crystal; symmetry; case; method; remark; local spin population from Voronoi analysis [electrons]; local s-channel spin population (PAW-sphere projection) [electrons]; l = 1 component of the spin population in the atom's PAW sphere [electrons]; d-projected spin magnetization within the atom's PAW sphere [electrons]
4H-silicon carbide; P6_3mc; substitutional phosphorus on the carbon site complexed with substitutional magnesium on the silicon site, 4H polytype, charge +1, spin 1, on the quasi-cubic site of C and the quasi-cubic site of Si, about Cs symmetry, nucleus: Si with 4 C at 1.85 to 1.88 Å, 1.85 Å from the atom with the most spin, mean of 2 alike, the higher in isotropic coupling's size of 2 such; hybrid DFT (HSE06); -; 0.001; -0.004; -0.006; 0.010
ferroelectric orthorhombic hafnium oxide; -; substitutional silicon on the hafnium site complexed with substitutional scandium on the hafnium site, charge 0, spin 1/2, about C1 symmetry, nucleus: Si with 6 O at 1.77 to 1.87 Å, part of the defect, 1.77 Å from the atom with the most spin; hybrid DFT (HSE06); "a lower, rearranged state exists; the electron may be partly the host's own"; -0.013; -0.004; -0.008; -0.003